First-principles data

- bare W(110), reaction [C5H7O2]* + Mo(MeCp)(CO)2(NO) → [C5H7O2]Mo(MeCp)(CO)(NO)* + CO (Mo(MeCp)(CO)2(NO) = dicarbonyl(methylcyclopentadienyl)(nitrosyl)molybdenum) at a full inhibitor layer of acetylacetone (enol) (bound by Hacac → C5H7O2* + ½ H2; 2.7 per nm²), 1.48 nm² cell, gas at 10 Pa: transition-state theory on r2SCAN+rVV10 (remark: not checked against measurements; a spectator ligand has slipped on or left its metal; an unconfirmed saddle; with estimated vibrations) base-10 logarithm of the Arrhenius A factor for reaction from the adsorbed precursor state in s⁻¹ at 250 °C 8.9, common logarithm of the forward reaction rate coefficient (per second, from the adsorbed state) at 250 °C -13.3
- clean Ru(0001), reaction [C6H5N]H* + Ta(NtBu)(NMe2)3 → [C6H5N]Ta(NtBu)(NMe2)2* + HNMe2 (Ta(NtBu)(NMe2)3 = (tert-butylimido)tris(dimethylamido)tantalum) at a full inhibitor layer of aniline (bound by aniline → C6H6N* + ½ H2; 1.9 per nm²), surface cell area 1.57 nm², p = 10 Pa: transition-state theory on r2SCAN+rVV10 (remark: not checked against measurements; with estimated vibrations) base-10 logarithm of the Arrhenius A factor for reaction from the adsorbed precursor state in s⁻¹ at 250 °C 9.3, common logarithm of the forward reaction rate coefficient (per second, from the adsorbed state) at 250 °C 3.8
- amorphous Si3N4, surface groups: 4.3 NH2/nm² + 4.3 NH/nm², reaction [C5HF6O2]* + Ru(EtCp)2 → EtCp* + [C5HF6O2]Ru(EtCp) (Ru(EtCp)2 = bis(ethylcyclopentadienyl)ruthenium) at a full inhibitor layer of hexafluoroacetylacetone (enol) (bound by Hhfac + NH2* → C5HO2F6* + NH3; 1.7 per nm²), less one molecule per cell,, surface cell area 1.16 nm², p = 10 Pa: transition-state theory on r2SCAN+rVV10 (remark: not checked against measurements; from a constrained structure, not a true saddle; its edge-sharing tetrahedra may be unusually reactive; one patch of a glass that a learned potential made; the slab has a lower form; with estimated vibrations) base-10 logarithm of the Arrhenius A factor for reaction from the adsorbed precursor state in s⁻¹ at 250 °C 12.9, common logarithm of the forward reaction rate coefficient (per second, from the adsorbed state) at 250 °C -42.9
- amorphous SiO2 with 4.1 OH per nm², reaction O-H* + AlMe2(OiPr) → O-AlMe(OiPr)* + CH4 (AlMe2(OiPr) = isopropoxodimethylaluminium) at a full inhibitor layer of acetic acid (bound by AcOH + OH* → C2H3O2* + H2O; 3.4 per nm²), less one molecule per cell,, 1.45 nm² cell, gas at 10 Pa: transition-state theory on r2SCAN+rVV10 (remark: not checked against measurements; one patch of a glass that a learned potential made; the slab has a lower form; with estimated vibrations) base-10 logarithm of the Arrhenius A factor for reaction from the adsorbed precursor state in s⁻¹ at 250 °C 13.5, common logarithm of the forward reaction rate coefficient (per second, from the adsorbed state) at 250 °C 4.7